{"formula": "tetragonal K2Al3", "sg": "No. 139", "case": "cell parameters taken from K2In3", "xc": "r²SCAN", "average distance from each atom to its closest neighbor [Å]": 3.102, "mean distance between the Al site and its first-shell neighbors [Å]": 2.813}